DFT results

formula & space group & system & method & remark & result \\
\hline
InRh$_2$VNb & I4mm, #107 & - & DFT-PBEsol & doubtful: the average over energy may be far from the value at the Fermi level itself, and can even change the other way & DOS near E$_F$ (about ±0.4 eV) 0.821 states/eV per atom \\
Ga$_2$Ni$_2$Sr & - & thin film exposing the (101) face, ca. 12 Å thick, in the ordered crystal's own setting & MS-PBEl & - & vacuum work function 4.05 eV \\
MnCuCs$_2$Cl$_6$ & I4/mmm, #139 & neutral chlorine-site vacancy (next to 1 Mn), supercell size: 30 atoms, reference: pure elements & DFT-PBEsol & doubtful & ΔE$_f$ 1.67 eV \\
In$_3$Ag$_2$Au$_3$ & C2/m, #12 & neutral gold-on-indium antisite defect (next to 3 Ag, 5 Au and 2 In), supercell size: 24 atoms, reference: pure elements & DFT-HSE06 & doubtful: it includes the strain energy of another functional's geometry & ΔE$_f$ 0.33 eV \\
IrRuHfSc & Imm2, #44 & - & DFT-PBEsol & - & mean atomic volume 16.4 Å^3/atom \\
(110)-oriented AlIrZrMg surface & F-43m, #216 & thickness t = 11.3 Å & PET-MAD-S 1.6 (machine-learned potential) & - & surface energy σ 1.26 J m-2 \\
YGeS & I4/mmm & (100) surface, 3.7 Å film & rev-vdW-DF2 & - & DOS near E$_F$ (about ±0.2 eV) 0.719 states/eV per atom \\
Mg$_2$Ge$_3$O$_8$ & P6$_3$mc, #186 & - & r²SCAN+D3(BJ)-ATM & - & formation energy per atom -2.21 eV atom⁻¹ \\
CdPd$_3$ & P6$_3$/mmc, #194 & - & PET-MAD-S 1.6 (machine-learned potential) & - & formation energy per atom -0.30 eV atom⁻¹ \\
Mg$_2$Hg$_3$CdO$_6$ & P1, #1 & - & revTPSS & doubtful: it includes the strain energy of another functional's geometry & formation energy per atom -1.11 eV atom⁻¹ \\
Hg$_2$AgYb$_3$Ge$_3$ & Amm2, #38 & - & DFT-PBEsol & - & formation energy per atom -0.58 eV atom⁻¹ \\
(110)-oriented In$_3$ZnSr$_4$ surface & P4/mmm, #123 & thickness t = 5.6 Å & SOGGA & doubtful: it includes the strain energy of another functional's geometry & surface energy σ 0.58 J m-2 \\
Ca2LaRh & Cmcm & - & DFT-r2SCAN & - & DOS near E$_F$ (about ±0.4 eV) 0.727 states/eV per atom \\
2H-SnS2 & P-3m1 & Mn substituting for Sn, 1 in 9 & OFR2 & doubtful: it includes the strain energy of another functional's geometry & substitution energy -0.36 eV \\
(11-20)-oriented HoRbS$_2$ surface & R-3m, #166 & thickness t = 6.0 Å & DFT-PBEsol & not the ground state & surface energy σ 0.68 J m-2 \\
(010)-oriented BiFePb$_2$O$_6$ surface & C2/m, #12 & thickness t = 8.5 Å & DFT (LDA) & not the ground state & magnetic moment per atom 0.36 Bohr magnetons per atom \\
MnBiS2Br & C2/m & (100) surface, 12.5 Å film & r²SCAN+rVV10 & not the ground state & conduction band minimum below the vacuum level 3.94 eV \\
(001)-oriented IrFe$_2$ surface & Cmcm, #63 & thickness t = 4.0 Å & DFT-PBEsol & not the ground state; doubtful & DOS near E$_F$ (about ±0.2 eV) 1.552 states/eV per atom; highest spin moment of any atom 2.687 Bohr magnetons \\
SrAl2S2Se2 & Cccm & - & DFT-HSE06 & - & calculated E$_{gap}$ 4.41 eV \\
NiB$_4$ & R-3m, #166 & gallium replacing boron (7-fold site), on 1 of 52 sublattice sites & SevenNet-l3i5 (machine-learned potential) & - & substitution energy -0.04 eV \\
SnYMg$_2$N & P4/mmm, #123 & neutral tin-site vacancy, supercell size: 30 atoms, reference: pure elements & DFT-HSE06 & doubtful: it includes the strain energy of another functional's geometry & ΔE$_f$ 3.26 eV \\
(110)-oriented AlIrTaLi surface & F-43m, #216 & thickness t = 15.1 Å & vdW-DF-C09 & doubtful: it includes the strain energy of another functional's geometry & surface energy σ 2.75 J m-2 \\
MgZnS2 & Pna21 & Se substituting for S (site 2 of 2), 1 in 16 & DFT-HSE06 & - & calculated maximum gap around the Fermi energy 3.999 eV; calculated energy gap between occupied and unoccupied states 3.999 eV \\
Ni$_3$Ca & R-3m, #166 & - & PBEsol+DMFT & - & largest long-lived d-shell local moment in the paramagnetic state 0.249 Bohr magnetons; maximum instantaneous local moment of a d shell 0.983 Bohr magnetons; effective mass enhancement 1.937 \\
(110)-oriented Rh$_4$VMg$_3$ surface & P4/mmm, #123 & thickness t = 4.3 Å & DFT-PBEsol & - & surface energy σ 1.72 J m-2 \\
SnZr$_8$ & - & thin film exposing the (110) face, approximately 14 Å thick, {100} in cubic notation, with hafnium replacing the outermost zirconium & HSEsol & - & DOS near E$_F$ (about ±0.2 eV) 1.272 states/eV per atom \\
(110)-oriented ZnCaBa$_4$ surface & P4/mmm, #123 & thickness t = 8.7 Å & PET-OMat-S (machine-learned potential) & - & surface energy σ 0.25 J m-2 \\
zinc-blende GaN & F-43m & Br substituting for N, 1 in 16 & r²SCAN+D4 & - & substitution energy 5.84 eV \\
(010)-oriented Ga$_2$Pd$_3$Mg$_3$ surface & Cmcm, #63 & thickness t = 9.9 Å & DFT-HSE06 & doubtful: it includes the strain energy of another functional's geometry & surface energy σ 0.96 J m-2 \\
(11-20)-oriented Ti$_2$NbC$_3$ surface & P-3m1, #164 & thickness t = 9.2 Å & DFT-r2SCAN & - & surface energy σ 3.70 J m-2 \\
Mo$_2$Ti$_3$WC$_6$ & C2/m, #12 & neutral carbon-site vacancy (next to 2 Mo, 3 Ti and 1 W), supercell size: 36 atoms, reference: pure elements & DFT-r2SCAN & - & ΔE$_f$ -0.03 eV \\
RbKMn2F6 & I-42m & - & DFT-PBEsol & not the ground state; doubtful & hole conductivity effective mass (directional harmonic mean) 1.132 m_0 \\